- MnTi2O6 (#58): r2SCAN+U shear elastic modulus 123 GPa, E 313 GPa
- Al2VO4 (P4122), start: r²SCAN: DFT (r2SCAN) starting DFT (r2SCAN) gap for G0W0 1.89 eV
- Co2ZrAl (Fm-3m), (331) surface: r2SCAN meta-GGA surface formation energy 2.43 J m-2
- Li2CaB4C4 (#13): HSE06 hybrid DFT theoretical band-gap energy 1.22 eV
- Hf2ReRh (#225): r2SCAN meta-GGA volume per atom 17.2 Å³ per atom
- Sr3PbSe4 (#221), face: (1 0 0), atoms: as cut: a search for surface states (r2SCAN+rVV10) theoretical energy range of the band gap covered by surface states 0.20 eV, theoretical band gap narrowing due to occupied surface states 0.20 eV, theoretical extension of empty surface states into the gap from the conduction band edge 0.00 eV
- V2Mo2O11 (#59): r2SCAN meta-GGA density 3.86 g/cm³, E_compound − E_competing phases 36 meV/atom, cohesive energy of the solid 5.68 eV atom⁻¹
- CoPt6 (P-3m1): r2SCAN meta-GGA volume per atom 14.8 Å³ per atom